Zn₃CdHgSeTe₄ [Pm], -1.5% axial strain in the [010] direction / HSE06 / calculated smallest direct gap: 0.763 eV